DFT results

Gd₂OSeF₂ (space group P6₃/m) (evaluated at temperature T = 600 K) was studied in r²SCAN, where its phonon thermal conductivity equals 1.8 W/m-K, its lattice thermal conductivity without isotope scattering equals 1.8 W/m-K, its κ_lat (grain size 100 nm) equals 1.5 W/m-K, its phonon thermal diffusivity Dph equals 0.74 mm²/s, its heat capacity at constant volume (Cv) equals 2.41 MJ/(m³ K) and its heat-capacity-weighted anharmonic linewidth (% of frequency) equals 4.4.
La5Y3O12 (space group I212121) (at 600 K) was studied in r²SCAN, where its lattice thermal conductivity along the a axis equals 3.0 W/m-K, its b-direction phonon thermal conductivity kph equals 3.0 W/m-K and its LTC along the c-axis equals 2.9 W/m-K.
Ag₂Ga₂TeSe₃ (space group C2) (evaluated at temperature T = 300 K) was studied in r2SCAN+rVV10, where its phonon thermal conductivity equals 0.65 W/m-K, its lattice thermal conductivity without isotope scattering equals 0.66 W/m-K, its κ_lat (grain size 100 nm) equals 0.58 W/m-K, its phonon thermal diffusivity Dph equals 0.42 mm²/s, its heat capacity at constant volume (Cv) equals 1.54 MJ/(m³ K) and its heat-capacity-weighted anharmonic linewidth (% of frequency) equals 5.3.
half-Heusler ScRhTe (evaluated at temperature T = 600 K) was studied in r²SCAN, where its phonon thermal conductivity equals 6.2 W/m-K, its lattice thermal conductivity without isotope scattering equals 6.3 W/m-K, its κ_lat (grain size 100 nm) equals 4.3 W/m-K, its phonon thermal diffusivity Dph equals 3.1 mm²/s, its heat capacity at constant volume (Cv) equals 1.98 MJ/(m³ K) and its heat-capacity-weighted anharmonic linewidth (% of frequency) equals 1.2.
YInTeO₆ (space group P3̄1c) (evaluated at temperature T = 300 K) was studied in r²SCAN, where its phonon thermal conductivity equals 9.2 W/m-K, its lattice thermal conductivity without isotope scattering equals 9.3 W/m-K, its κ_lat (grain size 100 nm) equals 5.3 W/m-K, its phonon thermal diffusivity Dph equals 3.9 mm²/s, its heat capacity at constant volume (Cv) equals 2.37 MJ/(m³ K) and its heat-capacity-weighted anharmonic linewidth (% of frequency) equals 1.1.
Within r²SCAN, olivine-type NaHoGeO₄ (evaluated at temperature T = 300 K) is found to have a phonon thermal conductivity of 4.7 W/m-K, a lattice thermal conductivity without isotope scattering of 4.7 W/m-K, a κ_lat (grain size 100 nm) of 3.1 W/m-K, a phonon thermal diffusivity Dph of 2.0 mm²/s, a heat capacity at constant volume (Cv) of 2.36 MJ/(m³ K) and a heat-capacity-weighted anharmonic linewidth (% of frequency) of 2.0.
Within r²SCAN, Y₃MnInS₇ (space group P6₃) (evaluated at temperature T = 600 K) is found to have a lattice thermal conductivity along the a axis of 0.68 W/m-K, a b-direction phonon thermal conductivity kph of 0.68 W/m-K and a LTC along the c-axis of 0.92 W/m-K.
Within r2SCAN+U, La₂CoTiO₆ (space group P2₁/c) (evaluated at temperature T = 300 K) is found to have a lattice thermal conductivity along the a axis of 4.2 W/m-K, a b-direction phonon thermal conductivity kph of 3.2 W/m-K and a LTC along the c-axis of 4.3 W/m-K.
Within r2SCAN+rVV10, GeSiAsP (space group P3m1) (evaluated at temperature T = 600 K) is found to have a lattice thermal conductivity along the a axis of 27 W/m-K, a b-direction phonon thermal conductivity kph of 27 W/m-K and a LTC along the c-axis of 2.1 W/m-K.
Within r²SCAN, Ca₂Mg(BO₃)₂ (space group C2/m) (evaluated at temperature T = 300 K) is found to have a phonon thermal conductivity of 3.9 W/m-K, a lattice thermal conductivity without isotope scattering of 4.0 W/m-K, a κ_lat (grain size 100 nm) of 3.3 W/m-K, a phonon thermal diffusivity Dph of 1.5 mm²/s, a heat capacity at constant volume (Cv) of 2.66 MJ/(m³ K) and a heat-capacity-weighted anharmonic linewidth (% of frequency) of 3.4.
CuAl₃Se₅ (space group P1) (evaluated at temperature T = 600 K) was studied in r²SCAN, where its lattice thermal conductivity along the a axis equals 2.5 W/m-K, its b-direction phonon thermal conductivity kph equals 2.8 W/m-K and its LTC along the c-axis equals 2.4 W/m-K.
D022 TaPd₃ (evaluated at temperature T = 600 K) was studied in r²SCAN (remark: metallic, and in good metals electrons carry most of the heat; by r2SCAN, their part is 74 W/(m K) at 300 K; the lattice part leaves out scattering by electrons, so may be too high), where its phonon thermal conductivity equals 5.0 W/m-K, its lattice thermal conductivity without isotope scattering equals 5.0 W/m-K, its κ_lat (grain size 100 nm) equals 4.3 W/m-K, its phonon thermal diffusivity Dph equals 1.8 mm²/s, its heat capacity at constant volume (Cv) equals 2.70 MJ/(m³ K) and its heat-capacity-weighted anharmonic linewidth (% of frequency) equals 1.8.
Within r²SCAN, La₂Cu₂O₅ (space group P4₂/m) (evaluated at temperature T = 600 K) is found to have a phonon thermal conductivity of 3.4 W/m-K, a lattice thermal conductivity without isotope scattering of 3.4 W/m-K, a κ_lat (grain size 100 nm) of 2.7 W/m-K, a phonon thermal diffusivity Dph of 1.2 mm²/s, a heat capacity at constant volume (Cv) of 2.91 MJ/(m³ K) and a heat-capacity-weighted anharmonic linewidth (% of frequency) of 4.2.
Gd2Pd2O5 (space group P42/m) (at 600 K) was studied in r²SCAN, where its lattice thermal conductivity along the a axis equals 2.9 W/m-K, its b-direction phonon thermal conductivity kph equals 2.9 W/m-K and its LTC along the c-axis equals 4.2 W/m-K.
Within r2SCAN+rVV10, GaAsSeS3 (space group P1) (at 600 K) is found to have a phonon thermal conductivity of 1.9 W/m-K, a lattice thermal conductivity without isotope scattering of 1.9 W/m-K, a κ_lat (grain size 100 nm) of 1.5 W/m-K, a phonon thermal diffusivity Dph of 1.1 mm²/s, a heat capacity at constant volume (Cv) of 1.67 MJ/(m³ K) and a heat-capacity-weighted anharmonic linewidth (% of frequency) of 3.0.
Sr₂Bi₂Te₅ (space group P3̄m1) (evaluated at temperature T = 300 K) was studied in r2SCAN+rVV10, where its phonon thermal conductivity equals 1.7 W/m-K, its lattice thermal conductivity without isotope scattering equals 1.7 W/m-K, its κ_lat (grain size 100 nm) equals 1.3 W/m-K, its phonon thermal diffusivity Dph equals 1.5 mm²/s, its heat capacity at constant volume (Cv) equals 1.13 MJ/(m³ K) and its heat-capacity-weighted anharmonic linewidth (% of frequency) equals 1.7.
CaO₂ (space group C2/c) (evaluated at temperature T = 300 K) was studied in r²SCAN, where its phonon thermal conductivity equals 13 W/m-K, its lattice thermal conductivity without isotope scattering equals 14 W/m-K, its κ_lat (grain size 100 nm) equals 10 W/m-K, its phonon thermal diffusivity Dph equals 5.0 mm²/s, its heat capacity at constant volume (Cv) equals 2.68 MJ/(m³ K) and its heat-capacity-weighted anharmonic linewidth (% of frequency) equals 1.2.
Within r²SCAN, Y3ScO6 (space group R-3) (at 600 K) is found to have a lattice thermal conductivity along the a axis of 6.2 W/m-K, a b-direction phonon thermal conductivity kph of 6.2 W/m-K and a LTC along the c-axis of 5.5 W/m-K.
Within r²SCAN, BiGeSbO₆ (space group P3̄1c) (evaluated at temperature T = 300 K) is found to have a phonon thermal conductivity of 6.3 W/m-K, a lattice thermal conductivity without isotope scattering of 6.3 W/m-K, a κ_lat (grain size 100 nm) of 4.7 W/m-K, a phonon thermal diffusivity Dph of 2.6 mm²/s, a heat capacity at constant volume (Cv) of 2.44 MJ/(m³ K) and a heat-capacity-weighted anharmonic linewidth (% of frequency) of 1.4.
Mg₂MoO₄ (space group P4₁22) (evaluated at temperature T = 600 K) was studied in r2SCAN+U, where its phonon thermal conductivity equals 6.9 W/m-K, its lattice thermal conductivity without isotope scattering equals 7.0 W/m-K, its κ_lat (grain size 100 nm) equals 4.8 W/m-K, its phonon thermal diffusivity Dph equals 2.1 mm²/s, its heat capacity at constant volume (Cv) equals 3.39 MJ/(m³ K) and its heat-capacity-weighted anharmonic linewidth (% of frequency) equals 2.3.
Within r2SCAN+U, Zn₃CoAl₈O₁₆ (space group P4̄m2) (evaluated at temperature T = 300 K) is found to have a lattice thermal conductivity along the a axis of 27 W/m-K, a b-direction phonon thermal conductivity kph of 27 W/m-K and a LTC along the c-axis of 28 W/m-K.
Within r2SCAN+rVV10, Ba₃Sr₂CaTe₆ (space group C2/m) (evaluated at temperature T = 300 K) is found to have a lattice thermal conductivity along the a axis of 4.8 W/m-K, a b-direction phonon thermal conductivity kph of 4.8 W/m-K and a LTC along the c-axis of 4.5 W/m-K.
Y₂SiO₄S (space group Pbcm) (evaluated at temperature T = 300 K) was studied in r²SCAN, where its phonon thermal conductivity equals 3.9 W/m-K, its lattice thermal conductivity without isotope scattering equals 3.9 W/m-K, its κ_lat (grain size 100 nm) equals 3.1 W/m-K, its phonon thermal diffusivity Dph equals 1.8 mm²/s, its heat capacity at constant volume (Cv) equals 2.20 MJ/(m³ K) and its heat-capacity-weighted anharmonic linewidth (% of frequency) equals 1.7.
Within r²SCAN, Gd2TiO5 (space group Pnma) (at 600 K) is found to have a lattice thermal conductivity along the a axis of 2.8 W/m-K, a b-direction phonon thermal conductivity kph of 4.8 W/m-K and a LTC along the c-axis of 3.0 W/m-K.
Within r²SCAN, BaBe₂N₂ (space group I4/mcm) (evaluated at temperature T = 300 K) is found to have a lattice thermal conductivity along the a axis of 17 W/m-K, a b-direction phonon thermal conductivity kph of 17 W/m-K and a LTC along the c-axis of 5.4 W/m-K.
VB₂O₄ (space group C2/c) (evaluated at temperature T = 300 K) was studied in r2SCAN+U, where its lattice thermal conductivity along the a axis equals 38 W/m-K, its b-direction phonon thermal conductivity kph equals 40 W/m-K and its LTC along the c-axis equals 51 W/m-K.
AgPdF6 (space group P-1) (at 300 K) was studied in r²SCAN, where its phonon thermal conductivity equals 2.3 W/m-K, its lattice thermal conductivity without isotope scattering equals 2.3 W/m-K, its κ_lat (grain size 100 nm) equals 1.9 W/m-K, its phonon thermal diffusivity Dph equals 0.87 mm²/s, its heat capacity at constant volume (Cv) equals 2.60 MJ/(m³ K) and its heat-capacity-weighted anharmonic linewidth (% of frequency) equals 3.6.
Within r2SCAN+U, TbCrTeO₆ (space group P3̄1c) (evaluated at temperature T = 600 K) is found to have a phonon thermal conductivity of 5.4 W/m-K, a lattice thermal conductivity without isotope scattering of 5.4 W/m-K, a κ_lat (grain size 100 nm) of 4.1 W/m-K, a phonon thermal diffusivity Dph of 1.8 mm²/s, a heat capacity at constant volume (Cv) of 3.06 MJ/(m³ K) and a heat-capacity-weighted anharmonic linewidth (% of frequency) of 1.8.
Within r²SCAN, Mg₂C₃ (space group Pnnm) (evaluated at temperature T = 600 K) is found to have a phonon thermal conductivity of 13 W/m-K, a lattice thermal conductivity without isotope scattering of 13 W/m-K, a κ_lat (grain size 100 nm) of 9.5 W/m-K, a phonon thermal diffusivity Dph of 4.6 mm²/s, a heat capacity at constant volume (Cv) of 2.83 MJ/(m³ K) and a heat-capacity-weighted anharmonic linewidth (% of frequency) of 2.1.
Within r2SCAN+U, MnGa₂O₄ (space group I4̄) (evaluated at temperature T = 600 K) is found to have a lattice thermal conductivity along the a axis of 5.9 W/m-K, a b-direction phonon thermal conductivity kph of 5.9 W/m-K and a LTC along the c-axis of 8.1 W/m-K.
Within r2SCAN+rVV10, MgPSeS₂ (space group C2/m) (evaluated at temperature T = 600 K) is found to have a lattice thermal conductivity along the a axis of 4.0 W/m-K, a b-direction phonon thermal conductivity kph of 3.8 W/m-K and a LTC along the c-axis of 1.1 W/m-K.
Within r²SCAN, LaAgOSe (space group P4/nmm) (evaluated at temperature T = 300 K) is found to have a lattice thermal conductivity along the a axis of 2.4 W/m-K, a b-direction phonon thermal conductivity kph of 2.4 W/m-K and a LTC along the c-axis of 0.59 W/m-K.